Task: estimate the r²SCAN result for the (110) surface of Ru2CrGe (space group Fm-3m) (ending in Ru2CrGe over Ru2CrGe).
Answer: on-site magnetic moment μ of the outermost Cr atoms 2.67 μB

Task: estimate the r²SCAN result for the (001) surface of zirconium vanadium germanide (ZrVGe) (space group No. 139) (outermost layer Zr, subsurface Ge).
Answer: on-site magnetic moment μ of the outermost V atoms 1.04 μB

Q: What does r²SCAN give for the (100) surface of CrMnAs (space group P4/nmm) (ending in CrMnAs over CrMnAs)?
A: The on-site magnetic moment μ of the outermost Cr atoms is 3.49 μB and the on-site magnetic moment μ of the outermost Mn atoms is 4.01 μB.

Task: estimate the r²SCAN result for the (101) surface of manganese iridium silicide (MnIrSi) (space group No. 62) (outermost layer MnSi, subsurface Mn).
Answer: on-site magnetic moment μ of the outermost Mn atoms 3.93 μB

Q: What does r²SCAN give for the (100) surface of LaNiO3 (space group Pnma) (ending in O over LaNiO)?
A: The on-site magnetic moment μ of the outermost Ni atoms is 0.84 μB.

Q: What does r2SCAN+U give for the FePtSbO6(10-12) surface (space group No. 163) (outermost layer 2 O, subsurface 2 O and PtSb)?
A: The on-site magnetic moment μ of the outermost Fe atoms is 3.79 μB.

Q: What does r²SCAN give for the (010) surface of Gd2Cu(SO4)2(TeO3)2 (space group P-1) (ending in O over O and GdSO2Te)?
A: The on-site magnetic moment μ of the outermost Gd atoms is 6.86 μB and the on-site magnetic moment μ of the outermost Cu atoms is 0.69 μB.

Task: estimate the r2SCAN+rVV10 result for the K2MoOCl5(001) surface (space group No. 62) (outermost layer Cl, subsurface OCl and Cl).
Answer: on-site magnetic moment μ of the outermost Mo atoms 0.38 μB

Q: What does r²SCAN give for the (121) surface of Fe-Ir compound FeIr4 (space group No. 87) (outermost layer FeIr4, subsurface FeIr4)?
A: The on-site magnetic moment μ of the outermost Fe atoms is 3.40 μB.

Task: estimate the r²SCAN result for the (110) surface of Eu3Al2P4 (space group C2/c) (ending in AlP over Eu).
Answer: on-site magnetic moment μ of the outermost Eu atoms 6.84 μB

Q: What does r2SCAN+U give for the (110) surface of MnSe2O5 (space group C2/c) (ending in Se over O)?
A: The on-site magnetic moment μ of the outermost Mn atoms is 4.21 μB.

Q: What does r²SCAN give for the (112) surface of Mg-Cr-Pd compound MgCrPd6 (space group No. 123) (outermost layer MgCrPd6, subsurface MgCrPd6)?
A: The on-site magnetic moment μ of the outermost Cr atoms is 3.62 μB.

Task: estimate the r²SCAN result for the (100) surface of vanadium arsenide (V5As4) (space group No. 87) (outermost layer As, subsurface V).
Answer: on-site magnetic moment μ of the outermost V atoms 1.33 μB

Task: estimate the r2SCAN+U result for the (011) surface of nickel molybdenum oxide (NiMoO4) (space group No. 63) (outermost layer 3 O, subsurface O).
Answer: on-site magnetic moment μ of the outermost Ni atoms 1.65 μB

Task: estimate the r2SCAN+U result for the Mn3(PO4)2(10-2) surface (space group No. 14) (outermost layer O, subsurface MnO).
Answer: on-site magnetic moment μ of the outermost Mn atoms 4.15 μB

Q: What does r²SCAN give for the (010) surface of Cr2ZrTaO8 (space group Cmmm) (ending in 2 O over Cr2ZrTaO4)?
A: The on-site magnetic moment μ of the outermost Cr atoms is 2.12 μB.

Task: estimate the r²SCAN result for the (111) surface of V-Sn compound V3Sn (space group No. 223) (outermost layer half a layer of V, subsurface Sn).
Answer: on-site magnetic moment μ of the outermost V atoms 2.13 μB

Task: estimate the r²SCAN result for the (100) surface of NpOs2 (space group Fd-3m) (ending in half a plane of Os over Np).
Answer: on-site magnetic moment μ of the outermost Os atoms 0.54 μB and on-site magnetic moment μ of the outermost Np atoms 3.65 μB

Task: estimate the r²SCAN result for the (100) surface of erbium copper oxide (Er2Cu2O5) (space group No. 33) (outermost layer half a layer of O, subsurface Cu, Er, half a layer of O, O, 2 O, Er, Cu, Cu, Er, 2 O, O, 2 O, Er, Cu, Cu, Er, 2 O, O, 2 O, Er, Cu, Cu, Er, 2 O and O) (remark: 4f moments left out).
Answer: on-site magnetic moment μ of the outermost Cu atoms 0.54 μB

Q: What does r2SCAN+rVV10 give for the (110) surface of potassium manganese sulfide (K2MnS2) (space group No. 72) (outermost layer K, subsurface S)?
A: The on-site magnetic moment μ of the outermost Mn atoms is 4.01 μB.

Q: What does r²SCAN give for the (0001) surface of zinc iridium fluoride (ZnIrF6) (space group No. 148) (outermost layer half a layer of Zn, subsurface 3 F)?
A: The on-site magnetic moment μ of the outermost Ir atoms is 0.48 μB.

Q: What does r2SCAN+U give for the (100) surface of aluminum titanium tungsten oxide (AlTiW2O8) (space group No. 2) (outermost layer 3 O, subsurface O)?
A: The on-site magnetic moment μ of the outermost W atoms is 0.34 μB.

Task: estimate the r²SCAN result for the zircon-type DyCrO4(101) surface (outermost layer O, subsurface CrO and O) (remark: 4f moments left out).
Answer: on-site magnetic moment μ of the outermost Cr atoms 0.03 μB

Task: estimate the r²SCAN result for the (001) surface of Y-Co-Ga compound Y4Co4Ga (space group No. 12) (outermost layer half a layer of Ga, subsurface Co).
Answer: on-site magnetic moment μ of the outermost Co atoms 1.48 μB